Calculated properties

When an O atom (bonded to 1 In, 1 Ga and 1 Zn; 2.79 Å from the defect) at an O vacancy holding one H (charge -1; as H on metal; the missing O was bonded to 1 In and 2 Ga; nearest metals Ga at 1.6 Å, In at 2.3 Å, Ga at 2.6 Å, Zn at 3.5 Å and Ga at 3.5 Å) in low-density amorphous InGaZnO4 (5.53 g/cm³) is calculated with DFT (r2SCAN) (remark: such values missed their lab check; a learned potential made the glass; metals trap two of the electrons, and in HSE06 such forms are almost never as stable as charge +1; includes a lasting rearrangement of the glass), the C_Q(¹⁷O) is 4.69 MHz and the electric field gradient asymmetry parameter is 0.41.